DFT results

| Formula | Space group | Theory | Median energy of the optical transitions [eV] |
|---|---|---|---|
| potassium bismuth disulfide (KBiS2) | P-3m1 | DFT (PBEsol) | 3.850 |